According to DFT-PBEsol, ordered W₀.₅Mo₀.₅Al₅ [P312] has a density of states within about 0.4 eV of the Fermi level of 0.182 states/eV per atom.
According to DFT-PBEsol, Nb5P6 [P63/mcm] has a density of states within about 0.4 eV of the Fermi level of 0.476 states/eV per atom.
At the r2SCAN+D3(BJ) level, Al3B5Sb8 [P3m1] shows a density of states within about 0.4 eV of the Fermi level of 0.345 states/eV per atom.
At the WC level, InH₃ [Pm-3m] shows a density of states within about 0.4 eV of the Fermi level of 0.123 states/eV per atom.
According to DFT-r2SCAN, MoW₂NbSi₈ [Cmmm] (-1.5% (100) biaxial strain) (remark: doubtful: the average over energy may be far from the value at the Fermi level itself, and can even change the other way) has a density of states within about 0.4 eV of the Fermi level of 0.215 states/eV per atom.
At the DFT-PBEsol level, Pt₆Nb₇ [R-3m] (in the unit cell of Nb₇Ni₆) shows a density of states within about 0.4 eV of the Fermi level of 0.660 states/eV per atom.
According to DFT-PBE, NbNaOH₃ [P-1] has a density of states within about 0.4 eV of the Fermi level of 0.167 states/eV per atom.
At the PBE+D3(BJ) level, VW₃S₈ [Imm2] (+0.5% strain applied along the [100] axis) shows a density of states within about 0.4 eV of the Fermi level of 0.237 states/eV per atom, an energy relative to the unstrained cell of 0.276 meV/atom and a uniaxial stress, positive in tension of 1.114 GPa.
According to DFT-PBE, Al₂Ta₃Ti₃C₄ [P-3m1] has a density of states within about 0.4 eV of the Fermi level of 0.292 states/eV per atom.
At the DFT-PBEsol level, MoHfV₂O₈ [Cmmm] shows a density of states within about 0.4 eV of the Fermi level of 0.498 states/eV per atom, a spin polarisation near the Fermi level of 75.28 % and a largest spin moment on one atom of 1.319 μB.
According to DFT-PBEsol, SnInCuO₄ [Pmc2₁] (at 5 GPa) has a density of states within about 0.4 eV of the Fermi level of 0.187 states/eV per atom.
At the DFT-PBEsol level, WCoP [Pnma] (-0.5% strain applied along the [010] axis) shows a density of states within about 0.4 eV of the Fermi level of 0.623 states/eV per atom, an energy relative to the unstrained cell of 0.277 meV/atom and a uniaxial stress, positive in tension of -1.297 GPa.
At the DFT-PBE level, AlTi₆SiC₄ [P-6m2] shows a density of states within about 0.4 eV of the Fermi level of 0.311 states/eV per atom.
According to optB88-vdW, Ge₇C [C2/m] has a density of states within about 0.4 eV of the Fermi level of 0.117 states/eV per atom.
According to DFT-r2SCAN, ordered Zr₀.₅Ti₀.₅Si₂ [C2/m] (+1% (010) biaxial strain) has a density of states within about 0.4 eV of the Fermi level of 0.279 states/eV per atom, an energy relative to the unstrained cell of 2.274 meV/atom and a mean in-plane stress, positive in tension of 2.468 GPa.
At the PBE+D3(BJ) level, alpha-Bi (remark: doubtful: the k-mesh, or the interpolation on it, may be too coarse) shows a density of states within about 0.4 eV of the Fermi level of 0.204 states/eV per atom.
According to DFT-PBE, MgPdTe4 [P21/c] (+0.5% biaxial strain in the (010) plane) has a density of states within about 0.4 eV of the Fermi level of 0.467 states/eV per atom, an energy relative to the unstrained cell of 0.294 meV/atom and a mean in-plane stress, positive in tension of 0.313 GPa.
According to WC, Ga₂Ni₉Nb [P4/mmm] (remark: doubtful) has a density of states within about 0.4 eV of the Fermi level of 0.537 states/eV per atom.
At the DFT-PBE level, Al₂CuRu [Amm2] ((001)-plane biaxial strain: -3%, cell clamped out of plane) shows a density of states within about 0.4 eV of the Fermi level of 0.326 states/eV per atom.
At the SCAN level, HfSi5C3Ge3 [P3m1] (remark: doubtful) shows a density of states within about 0.4 eV of the Fermi level of 0.294 states/eV per atom.
According to DFT-PBE, VNb₄AlN₆ [P3m1] has a density of states within about 0.4 eV of the Fermi level of 0.495 states/eV per atom.
At the DFT-PBE level, Mo5Ge3 [I4/mcm] (+0.8% biaxial strain in the (001) plane) shows a density of states within about 0.4 eV of the Fermi level of 0.680 states/eV per atom, an energy relative to the unstrained cell of 2.572 meV/atom and a mean in-plane stress, positive in tension of 3.230 GPa.
At the DFT (LDA) level, Mo₄S₅SeTe₂ [P3m1] (at 4 GPa) (remark: doubtful) shows a density of states within about 0.4 eV of the Fermi level of 0.102 states/eV per atom.
According to PBE+D3(BJ), ZrMo3S8 [Pmm2] (-1.2% biaxial strain in the (010) plane) (remark: doubtful: the average over energy may be far from the value at the Fermi level itself, and can even change the other way) has a density of states within about 0.4 eV of the Fermi level of 0.303 states/eV per atom.
At the rSCAN level, Ta₅Ge₃ [I4/mcm] shows a density of states within about 0.4 eV of the Fermi level of 0.362 states/eV per atom.
According to DFT-PBE, Ru₆LaLuSi₄ [P6/mmm] (remark: doubtful) has a density of states within about 0.4 eV of the Fermi level of 0.824 states/eV per atom.
According to DFT (LDA), Nb5C6 [P63/mcm] has a density of states within about 0.4 eV of the Fermi level of 0.354 states/eV per atom.
At the DFT-r2SCAN level, VTaN₂ [P-6] (at 3 GPa) shows a density of states within about 0.4 eV of the Fermi level of 0.221 states/eV per atom.
At the PBE+D3(BJ) level, WReS4 [P-3m1] (at 6 GPa) shows a density of states within about 0.4 eV of the Fermi level of 0.410 states/eV per atom.
According to DFT-PBEsol, Al₂Zn₃Ge₃N₈ [Cmm2] has a density of states within about 0.4 eV of the Fermi level of 0.026 states/eV per atom.
According to DFT-PBEsol, Ti₃WO₈ [C2/m] has a density of states within about 0.4 eV of the Fermi level of 0.516 states/eV per atom.
At the DFT-r2SCAN level, Ag11CuSn4 [Fmm2] (-1.5% biaxial strain in the (010) plane) shows a density of states within about 0.4 eV of the Fermi level of 0.242 states/eV per atom, an energy relative to the unstrained cell of 2.601 meV/atom and a mean in-plane stress, positive in tension of -1.655 GPa.